{"compound": "tetragonal strontium gold zinc germanide (SrAuZn2Ge)", "space_group": "I4mm", "method": "r2SCAN", "shear modulus of elasticity [GPa]": 34.7, "modulus of elasticity in tension [GPa]": 89.7, "Poisson ratio": 0.29, "mass per unit volume [g/cm3]": 7.91, "bulk modulus [GPa]": 72.3, "universal anisotropic index": 0.35}